DFT results

Within r²SCAN+rVV10 with HSE06 band edges, Mg_Ba in trigonal BaMg5Bi4 in P-3m1 (optimal growth conditions for forming the defect) is found to have a defect formation energy of the 0 charge state for E_F at the valence band edge of 0.26 eV.
Interstitial H in anorthite (CaAl2Si2O8) in P-1 (in the growth that favours it most) was studied in r²SCAN with HSE06 band edges, where its defect formation energy of the +1 charge state for E_F at the valence band edge equals -2.41 eV and its defect formation energy of the -1 charge state for E_F at the valence band edge equals 6.79 eV.